DFT results

Q: What does HSE06 give for the (101) surface of Pr3NbO7 [Cmcm] (ending in half a plane of O over O and O, from the bulk band edges) (remark: 4f levels left out)?
A: The ionization potential is 7.0 eV.

Task: estimate the r2SCAN+U result for the (100) surface of CoSb2O6 [P42/mnm] (ending in 3 O over CoSb2, from the bulk band edges).
Answer: ionization potential 7.9 eV

Task: estimate the r2SCAN+rVV10 result for the (10-2) surface of C11H11NO5Zn [P-1] (ending in H (out of COH2) over CH2 (out of C5H3), half a plane of H, O (out of O2H), half a plane of H, OH (out of O2H), half a plane of H, N, C4H (out of C5H3), C, ZnCH, O, 3 C, COH (out of COH2) and H, from the bulk band edges).
Answer: ionization potential 6.0 eV

Q: What does r2SCAN+rVV10 give for the (11-1) surface of AgAsBaS<sub>3</sub> [C2/m] (top layer a half layer of S, then As, from the bulk band edges)?
A: The ionization potential is 5.9 eV.

Task: estimate the r2SCAN+rVV10 result for the (101) surface of Ag<sub>2</sub>BaSe<sub>4</sub>Si [I-42m] (top layer a half layer of Ba, then Se, from the bulk band edges).
Answer: ionization potential 3.2 eV

Task: estimate the r2SCAN+U result for the (001) surface of BCrO<sub>4</sub>Pb [Pnma] (top layer Pb, then B, 2 O and O, from the bulk band edges).
Answer: ionization potential 3.9 eV

Q: What does r2SCAN+rVV10 give for the CH3CoNa3O7P2(110) surface [P2_1/m, no. 11] (top layer H, then NaO (out of NaHO2) and O, from the bulk band edges)?
A: The ionization potential is 3.6 eV.

Task: estimate the HSE06 result for the (001) surface of HfO<sub>3</sub>Sr [Cmcm] (top layer Sr<sub>2</sub>O<sub>2</sub>, then O, from the bulk band edges).
Answer: ionization potential 5.0 eV

Task: estimate the r2SCAN result for the (110) surface of ZnGa2GeN4 [I-42m] (ending in N over 2 Ga, from the bulk band edges).
Answer: ionization potential 6.2 eV

Task: estimate the r2SCAN result for the (100) surface of O<sub>4</sub>RhTa [I4<sub>1</sub>md] (top layer O, then RhTaO<sub>2</sub>, from the bulk band edges).
Answer: ionization potential 6.5 eV

Q: What does HSE06 give for the (100) surface of InS<sub>6</sub>Sb<sub>3</sub> [P2<sub>1</sub>/m] (top layer Sb, then S, from the bulk band edges)?
A: The ionization potential is 5.4 eV.

Task: estimate the r2SCAN+rVV10 result for the (001) surface of AlGa<sub>2</sub>Sb<sub>3</sub> [I-4m2] (top layer a half layer of Ga, then Sb and Al, from the bulk band edges).
Answer: ionization potential 4.6 eV

Task: estimate the r2SCAN result for the (10-11) surface of rhombohedral B<sub>4</sub>C (top layer a half layer of B, then B and 2 B, from the bulk band edges).
Answer: ionization potential 6.0 eV

Q: What does r2SCAN give for the (10-2) surface of GeLaS<sub>3</sub> [P2<sub>1</sub>/c] (top layer S, then La, from the bulk band edges)?
A: The ionization potential is 5.2 eV.

Task: estimate the r2SCAN result for the (100) surface of Al<sub>4</sub>Ba<sub>3</sub>O<sub>9</sub> [P-1] (top layer BaO, then Ba, from the bulk band edges).
Answer: ionization potential 4.9 eV

Task: estimate the HSE06 result for the (20-1) surface of Ag<sub>2</sub>O<sub>2</sub>Pb [C2/c] (top layer a half layer of PbO<sub>2</sub>, then 2 Ag, PbO<sub>2</sub> and 2 Ag, from the bulk band edges).
Answer: ionization potential 6.3 eV

Task: estimate the r2SCAN result for the (0001) surface of F<sub>6</sub>SnZn [R-3] (top layer a half layer of Zn, then 3 F, from the bulk band edges).
Answer: ionization potential 10.7 eV

Task: estimate the r2SCAN result for the (010) surface of C<sub>2</sub>N<sub>7</sub>O<sub>6</sub>Rb [P-1] (top layer O, then O and N, from the bulk band edges).
Answer: ionization potential 7.3 eV

Q: What does r2SCAN give for the (10-11) surface of Bi2Si3O9 [P63/m] (ending in SiO over O, from the bulk band edges)?
A: The ionization potential is 5.9 eV.

Q: What does HSE06 give for the (01-120) surface of CdGa4As4S [R3m] (ending in CdGa4As4 over S, from the bulk band edges)?
A: The ionization potential is 5.3 eV.

Task: estimate the r2SCAN result for the (111) surface of half-Heusler AsCoTi [F-43m] (top layer As, then Co, from the bulk band edges).
Answer: ionization potential 5.6 eV

Task: estimate the HSE06 result for the (001) surface of ErPS [Pnma] (ending in 2 S over Er, from the bulk band edges) (remark: 4f levels left out).
Answer: ionization potential 5.8 eV

Task: estimate the r2SCAN+U result for the (0001) surface of kutnohorite C<sub>2</sub>CaMnO<sub>6</sub> (top layer a half layer of Ca, then CO<sub>3</sub>, from the bulk band edges).
Answer: ionization potential 5.1 eV

Q: What does HSE06 give for the (100) surface of S<sub>3</sub>SnTi [Pnma] (top layer Sn, then S, S, Ti and S, from the bulk band edges)?
A: The ionization potential is 4.9 eV.

Q: What does HSE06 give for the (001) surface of AgAs<sub>2</sub>In<sub>3</sub>S<sub>2</sub> [P-4m2] (top layer a half layer of Ag, then S, from the bulk band edges)?
A: The ionization potential is 5.7 eV.

Q: What does r2SCAN+U give for the (10-10) surface of BaF<sub>6</sub>MnZn [P312] (top layer a half layer of BaF<sub>2</sub>, then Zn, from the bulk band edges)?
A: The ionization potential is 5.9 eV.

Q: What does HSE06 give for the (010) surface of CuPt<sub>2</sub>S<sub>4</sub> [P2/m] (top layer Cu<sub>2</sub>S<sub>2</sub>, then Pt, from the bulk band edges)?
A: The ionization potential is 6.3 eV.

Q: What does HSE06 give for the (01-1) surface of SrNi2(PO4)2 [P-1] (ending in O over O and O, from the bulk band edges)?
A: The ionization potential is 7.8 eV.

Task: estimate the HSE06 result for the (100) surface of C<sub>4</sub>N<sub>4</sub>PtRb<sub>2</sub> [Imma] (top layer a half layer of Rb, then N, from the bulk band edges).
Answer: ionization potential 5.5 eV

Q: What does HSE06 give for the (010) surface of ordered Ba<sub>1.5</sub>Ca<sub>0.5</sub>Si [Ibam] (top layer Ba, then Si, from the bulk band edges)?
A: The ionization potential is 1.9 eV.

Task: estimate the r2SCAN result for the (110) surface of Ta2Co2AlSb [I-42d] (ending in Ta2Co2AlSb over Ta2Co2AlSb, from the bulk band edges).
Answer: ionization potential 4.8 eV

Task: estimate the HSE06 result for the (100) surface of TiSn2O4 [P42/mbc] (ending in Sn (out of SnO2) over 2 O (out of SnO2) and Sn, from the bulk band edges).
Answer: ionization potential 4.7 eV